formula; symmetry; method; result
MgPd12Bi3; P4/mmm, #123; r2SCAN meta-GGA; "Pd 4d electron count per atom (filled states) 9.4; occupied Pd 4d band centre relative to EF -2.84 eV; Bi 6s electron count per atom (filled states) 1.7; occupied Bi 6s band centre relative to EF -11.45 eV; Bi 6p electron count per atom (filled states) 2.9; occupied Bi 6p band centre relative to EF -4.78 eV"
CsNaNpBr5; C2/c, #15; r2SCAN+U; "computed lowest direct bandgap 2.69 eV; computed Eg (with SOC) 2.53 eV"
SmMnSi2; Cmcm, #63; r2SCAN meta-GGA; total magnetic moment μ_tot excluding 4f electrons 0.00 μB per formula unit
CsLaCuF6; Imma; r2SCAN+U; "magnitude of e²qQ/h at the La site 43.3 MHz; highest zero-field quadrupole resonance frequency of the La nuclei 8.55 MHz; Vzz at the Cu nucleus -22.9 ×10²¹ V/m²; ηQ(Cu) 0.06; magnitude of e²qQ/h at the Cu site 122 MHz; highest zero-field quadrupole resonance frequency of the Cu nuclei 61.0 MHz"
LaMgGeF; P4/nmm, #129; r2SCAN meta-GGA; conduction-band effective mass 0.32 m0
Cs2NaYAt6; Fm-3m, #225; r2SCAN shifted to the HSE06 gap + SOC; "static index of refraction (electronic only) 2.05; high-frequency dielectric constant 4.22; 589 nm refractive index 2.19; constringence 9.0; direct absorption onset at α = 1 μm⁻¹ 3.05 eV; computed offset of the absorption onset above the band gap 0.02 eV"
potassium hexabromoselenate (K2SeBr6); Fm-3m, #225; r2SCAN + SOC; "depth of the split-off band below the valence-band maximum 0.27 eV; valence-band spin splitting 0.00 meV; valence-band spin-splitting strength αv 0.00 eV Å; spin splitting of the conduction band 0.00 meV; conduction band spin splitting parameter αc 0.00 eV Å"
C10H9N3O3; P-1, #2; r2SCAN+rVV10; "formation energy relative to the convex hull 261 meV per atom; cohesive energy 5.06 eV atom⁻¹; density 1.65 g/cc"
TaNbAu2; Pmma, #51; r2SCAN meta-GGA; "unscreened Drude ħω_p 6.17 eV; smallest eigenvalue of the unscreened plasma frequency tensor 4.91 eV; lowest plasmon energy 13.53 eV; localised surface plasmon Q factor (−ε1/ε2) for 633 nm light 0.07; solar absorptance at zero transmittance 36 %; VLT (10 nm film) 20 %"
TiRhCuGa; F-43m, #216; r2SCAN meta-GGA; "mean Bader basin volume V_Bader of Ti 9.6 Å^3; mean Bader basin volume V_Bader of Rh 19.1 Å^3; mean Bader basin volume V_Bader of Cu 13.2 Å^3; mean Bader basin volume V_Bader of Ga 13.3 Å^3"
BaPd5Ge2; Immm, #71; r2SCAN meta-GGA; formation energy -0.60 eV atom⁻¹
ZrIrPdGa; I-4m2, #119; r2SCAN meta-GGA; "mean Bader basin volume V_Bader of Zr 12.2 Å^3; mean Bader basin volume V_Bader of Ir 21.2 Å^3; mean Bader basin volume V_Bader of Pd 17.1 Å^3; mean Bader basin volume V_Bader of Ga 13.4 Å^3"
Ca2Ga3Al4Ge; P-4m2, #115; r2SCAN meta-GGA; "ε2^inter(3 eV) 25; ε2^inter(5 eV) 5.2"
Hf2RhAu6; C2/m; r2SCAN meta-GGA; "unscreened Drude ħω_p 3.87 eV; smallest eigenvalue of the unscreened plasma frequency tensor 3.13 eV; lowest plasmon energy 11.72 eV; solar absorptance at zero transmittance 46 %; VLT (10 nm film) 21 %; spectral width of the hyperbolic regime 0.00 eV"
FrCaBiCl6; P312, #149; r2SCAN shifted to the HSE06 gap + SOC; "direct absorption onset at α = 1 μm⁻¹ 3.93 eV; computed offset of the absorption onset above the band gap 0.04 eV; direct absorption onset at α = 10 μm⁻¹ 3.95 eV; α_direct at λ = 589 nm 0.00 per μm; ideal solar cell efficiency for a 0.5 μm thick absorber with direct absorption only 0.1 %"
Y3PtN; Cmcm, #63; r2SCAN meta-GGA; total spin moment (SOC included) 0.31 μB per formula unit
CsCuRhF6; Imma; r2SCAN+U; "magnitude of e²qQ/h at the Cu site 155 MHz; highest zero-field quadrupole resonance frequency of the Cu nuclei 77.3 MHz; Vzz at the Rh nucleus 7.09 ×10²¹ V/m²; ηQ(Rh) 0.04"
Ba3Fe2AlO9; P-3m1, #164; r2SCAN+U; "mean Bader basin volume V_Bader of Ba 19.7 Å^3; mean Bader basin volume V_Bader of Fe 7.1 Å^3; mean Bader basin volume V_Bader of Al 3.4 Å^3; mean Bader basin volume V_Bader of O 12.0 Å^3"
Sc2RhZn; Pmma, #51; r2SCAN meta-GGA; "L* 73; a* 4; CIELAB yellow-blue coordinate b* 8; C*ab 9"
Ti2Pt3Zn; C2/m, #12; r2SCAN meta-GGA; D(EF) 0.39 per eV per atom
Pt2NbGe; Pmma, #51; r2SCAN meta-GGA; "Ge 4p electron count per atom (filled states) 2.7; occupied Ge 4p band centre relative to EF -4.04 eV"
YGa2Al; P4/mmm, #123; r2SCAN meta-GGA; "PDOS(EF) of yttrium 4d orbitals per eV per atom of Y 0.46; PDOS(EF) of gallium 4s orbitals per eV per atom of Ga 0.12; PDOS(EF) of gallium 4p orbitals per eV per atom of Ga 0.25; PDOS(EF) of aluminum 3p orbitals per eV per atom of Al 0.26"
MgAlO(AsO4); C2/c, #15; r2SCAN + SOC; "valence-band spin splitting 0.00 meV; valence-band spin-splitting strength αv 0.00 eV Å; spin splitting of the conduction band 0.00 meV; conduction band spin splitting parameter αc 0.00 eV Å"
La5Ru3In2; I2_13, #199; r2SCAN meta-GGA; cell volume per atom 26.0 Å³/atom